Computed values

Formula & Case & Theory & Remark & E$_B$(Hf 4f7/2) − E$_B$(substrate Hf 4f7/2) [eV] \\
\hline
monoclinic HfO$_2$(001) after fluorination, with 7.6 F atoms/nm² in bridge sites & surface Hf atom (bonded to 4 O and 2 F, and to F of the adsorbate; 1.0 Å below the adsorbate-free surface's top heavy atom) beside reacted ClF3 (split into ClF2 (on O) and F (on Hf)), coverage 0.95 × 10¹⁴ cm⁻² & PBEsol ΔSCF on r2SCAN+rVV10 geometries & its lab check passed, but had no case like this; one of several forms of this termination; the surface is metastable, as it has a lower form; other products may be lower; less sure for a transition metal in a compound & 0.37 \\